First-principles data

1. ordered WSe₀.₇₅Te₁.₂₅ (space group Cm): r2SCAN+rVV10 volume 24.1 Å³/atom